Computed values

MgZr6Sn in P-6m2, neutral Zr vacancy (site 1 of 2), 24-atom cell, from the pure elements / MACE-MPA-0 (machine-learned potential) / E_form: 1.8 eV
rhombohedral ordered Hg0.25Zn0.75S0.75Te0.25 in R3m, no. 160, neutral Va_S center (site 1 of 3), 32-atom cell, from the pure elements / LDA (remark: doubtful: it includes the strain energy of another functional's geometry) / E_form: 3.5 eV
ZrTaC2 in P3m1, neutral C vacancy (site 3 of 6), 36-atom cell, from the pure elements / r2SCAN+SOC / E_form: 0.8 eV
orthorhombic Al3Cu2Sr in Cmcm, no. 63, neutral B_i center, 24-atom cell, from the pure elements / PBEsol / E_form: 1.6 eV
orthorhombic ordered Na0.5Li0.5YF4 in Cmcm, no. 63, neutral Va_F center (next to 2 Y), 24-atom cell, from the pure elements / LDA (remark: doubtful: it includes the strain energy of another functional's geometry) / E_form: 7.4 eV
cubic Sc3ZrN4 in Pm-3m, no. 221, neutral Va_Zr center, 32-atom cell, from the pure elements / rev-vdW-DF2 (remark: doubtful: it includes the strain energy of another functional's geometry) / E_form: 6.0 eV
Sc5InAl2 in I4/mcm, neutral In-on-Sc antisite (12-fold site), 32-atom cell, from the pure elements / HSE06 (remark: doubtful: it includes the strain energy of another functional's geometry) / E_form: 0.5 eV
hexagonal Ti5Si3N in P6_3/mcm, no. 193, neutral Va_Ti center (17-fold site), 36-atom cell, from the pure elements / r2SCAN / E_form: 4.4 eV
tetragonal NiY2Mg in P4/mmm, no. 123, neutral Mg_i center, 32-atom cell, from the pure elements / PBEsol / E_form: 1.1 eV
orthorhombic InSc2N3 in Pmmm, no. 47, neutral N_i center, 24-atom cell, from the pure elements / HSE06 (remark: doubtful: it includes the strain energy of another functional's geometry) / E_form: 3.7 eV
Ta2Nb6AsP7 in Amm2, neutral P interstitial, 32-atom cell, from the pure elements / r2SCAN (remark: doubtful) / E_form: 2.9 eV
Pt3Hf2S7Se3, neutral Pt_Hf center (next to 1 S and 5 Se) in a sheet, 30-atom cell, from the pure elements / HSE06 (remark: doubtful: it includes the strain energy of another functional's geometry) / E_form: 3.5 eV
rhombohedral ZrLa6O12 in R-3, no. 148, neutral Va_O center (next to 4 La), 38-atom cell, from the pure elements / r2SCAN+rVV10 / E_form: -0.5 eV
Mn2FeTaO6 in R3, neutral Fe vacancy, 40-atom cell, from the pure elements / MS-B86bl (remark: doubtful: it includes the strain energy of another functional's geometry) / E_form: 0.9 eV
tetragonal ZnPdF4 in I-4, no. 82, neutral F_i center, 24-atom cell, from the pure elements / r2SCAN (remark: doubtful: it includes the strain energy of another functional's geometry) / E_form: -1.4 eV
Ge7S2Se2Te3 in Cm, neutral Cu interstitial, 56-atom cell, from the pure elements / PET-MAD-S 1.6 (machine-learned potential) / E_form: 1.0 eV
tetragonal ordered Hf3In0.5Al0.5 in P4/mmm, no. 123, neutral Al_Hf center (next to 4 Al and 8 Hf), 32-atom cell, from the pure elements / r2SCAN / E_form: -0.3 eV
monoclinic GeSi5 in P2/c, no. 13, neutral Va_Si center (site 2 of 3), 48-atom cell, Ge-rich / HSE06 (remark: doubtful: it includes the strain energy of another functional's geometry) / E_form: 4.1 eV
tetragonal ScMg2Ge in P4/mmm, no. 123, neutral Mg_Ge center, 32-atom cell, from the pure elements / LDA (remark: doubtful: it includes the strain energy of another functional's geometry) / E_form: 1.4 eV
Ba2Ir3O8 in C2/m, neutral Ir interstitial, 26-atom cell, from the pure elements / HSE06 (remark: doubtful: it includes the strain energy of another functional's geometry) / E_form: 3.8 eV
monoclinic ordered In0.375Ga0.375Al0.25N in Pm, no. 6, neutral Va_N center (site 8 of 8), 32-atom cell, from the pure elements / HSE06 (remark: doubtful: it includes the strain energy of another functional's geometry) / E_form: 3.3 eV
tetragonal GaIr2Ca2Si in P4mm, no. 99, neutral Si_Ga center, 24-atom cell, from the pure elements / r2SCAN+SOC / E_form: -0.5 eV
TiNbCAs in P63mc, neutral As interstitial, 32-atom cell, from the pure elements / PET-MAD-S 1.6 (machine-learned potential) / E_form: 6.1 eV
ZnSiN2 in R3m, neutral Zn interstitial, 28-atom cell, from the pure elements / MACE-MPA-0+D3(BJ) (machine-learned potential) / E_form: 5.4 eV
tetragonal Zn3Ir4Si in I4/mmm, no. 139, neutral Ir_Zn center (14-fold site), 32-atom cell, from the pure elements / optPBE-vdW (remark: doubtful: it includes the strain energy of another functional's geometry) / E_form: 1.8 eV
monoclinic ordered MoS0.5Se1.25Te0.25 in Pm, no. 6, neutral Te_Mo center (next to 1 S, 3 Se and 2 Te), 24-atom cell, from the pure elements / PET-OMat-S+D3(BJ) (machine-learned potential) / E_form: 4.6 eV
trigonal ordered GaP0.25As0.375Sb0.375 in P3m1, no. 156, neutral Sb_i center, 48-atom cell, from the pure elements / r2SCAN+rVV10 (remark: doubtful: the cell, or its vacuum, may be too small for this result) / E_form: 3.6 eV
rhombohedral Ga6InN7 in R3, no. 146, neutral N_i center, 28-atom cell, from the pure elements / SevenNet-0 (machine-learned potential) / E_form: 2.9 eV
triclinic ordered Ga1.5Al0.5NP in P1, no. 1, neutral Va_N center (site 3 of 4), 32-atom cell, from the pure elements / r2SCAN / E_form: 2.3 eV
trigonal BiPtRaO6 in P312, no. 149, neutral Va_O center, 27-atom cell, from the pure elements / N12 (remark: doubtful: it includes the strain energy of another functional's geometry) / E_form: 0.9 eV
tetragonal In7Pt2Ca in I4/mmm, no. 139, neutral Va_In center (12-fold site), 30-atom cell, from the pure elements / vdW-DF-cx (remark: doubtful: it includes the strain energy of another functional's geometry) / E_form: 1.3 eV
cubic AlPt7 in Fm-3m, no. 225, neutral Va_Pt center (next to 12 Pt), 32-atom cell, Al-rich / PBEsol / E_form: 1.1 eV